Calculated properties

Formula  Space group  Case  Theory  Remark  Result
ZnCr2Te4  Fd-3m, no. 227  -  r2SCAN+rVV10  -  vibrational free energy (50 K) 26 meV/atom; vibrational free energy (100 K) 22 meV/atom; vibrational free energy (200 K) 0.0 meV/atom; vibrational free energy (298 K) -34 meV/atom; vibrational free energy (600 K) -179 meV/atom; vibrational free energy (1000 K) -431 meV/atom
YAg2  I4/mmm, no. 139  -  DFT-r2SCAN  -  percent change of axes for 1 percent of volume (a) 0.38; percent change of axes for 1 percent of volume (c) 0.24
WC-type RuB  -  -  DFT-r2SCAN  -  thermal expansion at 300 K (a) 5.4 ppm/K; thermal expansion at 300 K (b) 5.4 ppm/K; thermal expansion at 300 K (c) 5.0 ppm/K
C12H8FeMoN2O4  P2_1/m, no. 11  -  r2SCAN+rVV10  without LO-TO splitting  highest zone-center phonon frequency 3188 cm-1
TeSe2  P-3m1  electrons  r2SCAN+SOC  The undoped crystal's own electrons and holes change the coefficient by 10 μV/K or more up to 10¹⁸ per cm³ at 300 K, up to 10¹⁹ at 600 K and up to 10²⁰ at 900 K, and the second set's often at heavier doping and lower temperature too. Those values, of which some even have their sign reversed, hang on the gap, and on giving electrons and holes the same relaxation time. r2SCAN usually makes a gap too narrow. HSE06 gives these bands a gap of 0.15 eV  highest power factor over relaxation time (with a coefficient of at least 100 microvolt per K, 600 K) 11 ×10¹⁰ W/(m K² s)
Mg2MnNbO6  P1  at 600 K  r2SCAN+U  -  frequency below which heat is carried in 100 nm grains (50%) 100 cm-1; frequency below which heat is carried in 100 nm grains (90%) 300 cm-1
Y3BiO7  P-1  at 300 K  DFT-r2SCAN  -  median free path (heat carriers) 49 nm; median speed (heat carriers) 3.2 km/s; median lifetime (heat carriers) 13 ps
rock-salt BaS  Fm-3m  electrons  r2SCAN+SOC  -  Seebeck coefficient at 300 K (doping 1e+18 per cm³) -503 μV/K; Seebeck coefficient at 300 K (doping 1e+19 per cm³) -307 μV/K; Seebeck coefficient at 300 K (doping 1e+20 per cm³) -130 μV/K; Seebeck coefficient at 300 K (doping 1e+21 per cm³) -33 μV/K
FeCoP  Pnma  -  DFT-r2SCAN  -  rms displacement along one axis at 298 K (Fe) 0.067 Å; rms displacement along one axis at 298 K (Co) 0.057 Å; rms displacement along one axis at 298 K (P) 0.060 Å
Cu2Cr3GeS8  R-3m, no. 166  temperature: 300 K  DFT-r2SCAN  metallic, and in good metals electrons carry most of the heat; the lattice part leaves out scattering by electrons, so may be too high  lattice thermal conductivity within one 100 nm grain (a) 5.1 W/(m K); lattice thermal conductivity within one 100 nm grain (b) 5.1 W/(m K); lattice thermal conductivity within one 100 nm grain (c) 5.0 W/(m K)
Pb2Ti4O9F2  C2/m, no. 12  -  DFT-r2SCAN  -  calculated least direct gap with spin-orbit coupling 3.02 eV
Lu3BiO3  C2/m, no. 12  temperature: 300 K  DFT-r2SCAN  -  cubic forces at classical thermal displacements percent of harmonic 17; four phonon percent of heat carrying phonons scattering 19; tunnelling percent of conductivity 20
ordered CuIn0.5Al0.5Se2  I-4, no. 82  -  DFT-r2SCAN  -  isochoric specific heat at 298 K 0.320 J/(g K)
Cr3Si-type Mo3Si  -  temperature: 600 K  DFT-r2SCAN  -  frequency below which heat is carried (50%) 113 cm-1; frequency below which heat is carried (90%) 244 cm-1
Sr3Cu2O5  Immm, no. 71  temperature: 600 K  DFT-r2SCAN  -  frequency below which heat is carried in 100 nm grains (50%) 98 cm-1; frequency below which heat is carried in 100 nm grains (90%) 280 cm-1
Tm3Au3Sb4  I-43d, no. 220  -  DFT-r2SCAN  -  mean phonon frequency (Tm) 84 cm-1; mean phonon frequency (Au) 90 cm-1; mean phonon frequency (Sb) 123 cm-1